DFT results

Calculations on SnMoSe4 (C2/m) with r²SCAN+rVV10 yield a formation energy of -0.4 eV per atom.